First-principles data

Crystal & Case & Functional & Remark & Thermodynamic threshold energy at 0 K [eV] \\
\hline
the gas-phase dissociative ionization e⁻ + SiF3(hfac) → SiF3 + hfac⁺ (rearranged) + 2 e⁻ & hfac: hexafluoroacetylacetonato & r2SCAN-D4//ωB97X-D3(BJ) & not checked against measurements & 14.49 \\
gas-phase ion-pair formation e⁻ + PMe2(iPr) → PMe2⁻ + iPr⁺ + e⁻ & - & r2SCAN-D4//ωB97X-D3(BJ) & not checked against measurements & 9.52 \\